First-principles data

| Compound | Space group | Case | Method | V/N [Å^3/atom] |
|---|---|---|---|---|
| rhombohedral As2In5NP2 | R3m, #160 | -1.6% biaxial strain in the (0001) plane | GFN1-xTB (tight binding) | 24.5 |
| tetragonal CdMg2O4Zn | P-4m2, #115 | - | LDA | 12.5 |
| In3BP3Sb | Amm2 | - | r²SCAN+SOC | 23.7 |
| rhombohedral BaNa4P2 | R-3m, #166 | - | AM05 | 25.3 |